c-In2O3, Li_In defect, charge -1, spin 1/2, on the In site with 6 O at a mean 2.19 Å, about C1 symmetry, nucleus: In with 6 O at 2.13 to 2.26 Å, 2.26 Å from the atom with the most spin by r²SCAN on HSE06 geometries (remark: this charge is never the stable one; the isotropic part lacks core polarization) => isotropic hyperfine coupling constant a_iso for ¹¹⁵In -72.9 MHz, axial hyperfine parameter b for indium-115 (with A∥ = a + 2b) -2.64 MHz